DFT results

According to RPBE, Zn2SSe in P-4m2, #115 has a calculated bandgap of 1.72 eV.